First-principles data

crystal & space group & system & theory & frequency of the lowest Γ-point optical mode (negative values denote imaginary frequencies) [cm⁻¹] \\
\hline
r-BN & - & at 4.5 GPa & GFN1-xTB (tight binding) & 610.9 \\
TaN & P-62m & - & PET-OMat-S (machine-learned potential) & 154.9 \\
MoPt2-type Pt2W & - & +2% biaxial strain in the (001) plane & EAM (force field) & 45.29 \\
wurtzite CdO & - & +3% biaxial strain in the (10-10) plane & vdW-DF3-opt2 & 49.51 \\
NaRbS & F-43m, no. 216 & - & DFT-LDA & 116.2 \\
NbInO4 & F-43m, no. 216 & - & HSE06 hybrid DFT & 35.34 \\
InHf2N & P6_3/mmc, no. 194 & +2% biaxial strain in the (11-20) plane & r2SCAN meta-GGA & 47.68 \\
LiO & P42/mnm & -1.6% uniaxial strain along [100] & PET-OMat-S (machine-learned potential) & 160.1 \\